According to r2SCAN meta-GGA, BaF6Ge2 (Immm, orthorhombic) has a mean atomic volume of 16.9 A^3/atom. At the r2SCAN+SOC level, NbSb2Si2Zr (P4mm, tetragonal) shows a density of states N(E) averaged over approximately EF ± 0.2 eV of 0.279 states/eV per atom. At the r2SCAN+SOC level, H4LaY (P4/nmm, tetragonal) (superlattice with a 2 + 2 repeat) shows a mean atomic volume of 13.4 A^3/atom. At the r2SCAN meta-GGA level, B2 CoFe (Pm-3m) (+2.4% biaxial strain in the (110) plane, other dimensions held) shows a density of states N(E) averaged over approximately EF ± 0.2 eV of 0.299 states/eV per atom, an average Fermi velocity of 7.225 10⁵ m/s, a spin polarization around the Fermi energy of -11.34 %, a maximum local spin moment of 3.148 Bohr magnetons, a strain energy of 18.35 meV per atom and a direction-averaged in-plane stress σip (positive for tension) of 10.29 GPa. In the lab, unstrained CoFe (ordered CsCl type, Pm-3m) shows an ordered moment of 3.05 μB (for Fe, approximate).